Simulation summary

compound  space group  functional  remark  result
AlH8LaLi2  P-1  DFT-r2SCAN  -  electrons per atom (filled shells, H 1s) 1.2; band centre from the valence band top (filled shells, H 1s) -2.79 eV
Ho2O13Te5  P-1  r2SCAN+rVV10  -  hole density of states mass 3.6 m_e; effective density of valence states at 300 K 1.7e+20 per cm³; distance to the next valence band 0.10 eV
Ni6P2Sr  Cmmm  DFT-r2SCAN  metallic, and in good metals electrons carry most of the heat  bulk over shear modulus 2.95; longitudinal sound speed 4.63 km/s; transverse sound speed 2.24 km/s; mean sound speed 2.52 km/s; Debye temperature 311 K; minimum lattice thermal conductivity 0.87 W/(m K)
LiBrO4·H2O  C2/c  DFT-r2SCAN  -  elastic constant (C11) 49.7 GPa; elastic constant (C12) 18.8 GPa; elastic constant (C13) 11.5 GPa; elastic constant (C22) 62.3 GPa; elastic constant (C23) 16.1 GPa; elastic constant (C33) 48.4 GPa
B6Fe21Ta2  Fm-3m  DFT-r2SCAN  -  calculated band gap 0.00 eV
MgZr2  R-3m  DFT-r2SCAN  -  resistivity times mean free path along worst axis 97.4 ×10⁻¹⁶ Ω m²
Ba3N2O5Pa2  I4/mmm  DFT-r2SCAN  -  distance to the next valence band 0.27 eV
In2Pd3Se2  R-3m  DFT-r2SCAN  -  energy of formation -0.50 eV per atom
BaPd(NO2)4·H2O  P2_1/c  DFT-r2SCAN  -  mean Bader basin volume (Ba) 24.0 Å³; mean Bader basin volume (Pd) 17.6 Å³; mean Bader basin volume (N) 7.9 Å³; mean Bader basin volume (H) 2.4 Å³; mean Bader basin volume (O) 15.6 Å³
PtTe2F  C2/m  r2SCAN+SOC  -  valence spin splitting 0.00 meV; valence spin splitting coefficient α 0.00 eV Å; conduction spin splitting 0.00 meV; conduction spin splitting coefficient α 0.00 eV Å
AlFe9La2  Cmmm  DFT-r2SCAN  -  shear modulus 40.4 GPa; Young's modulus 106 GPa; Poisson ratio 0.31; density 7.01 g/cm³; hydrostatic bulk modulus 89.6 GPa; universal anisotropy index 1.3
C4H12N6O3  P-1  r2SCAN+rVV10  -  distance to the next valence band 0.09 eV
BaIr2O6  P-31m  GW (G₀W₀@HSE06)  -  calculated least direct gap 1.63 eV; quasiparticle weight at valence top 0.74; quasiparticle weight at conduction bottom 0.74
IrInSn  F-43m  DFT-r2SCAN  -  absorption of a small sphere in water (400 to 700 nm) 23 μm²/μm³; absorption of a small sphere in water (700 to 1350 nm) 6.0 μm²/μm³
Bi4MnSe7  C2/m  r2SCAN+rVV10  -  mean Bader charge (Bi) 1.15 e; mean Bader charge (Mn) 1.18 e; mean Bader charge (Se) -0.83 e
C12H20CoN10O6  P-1  r2SCAN+rVV10  -  distance to the next valence band of its spin 0.13 eV; distance to the valence top of the other spin 0.49 eV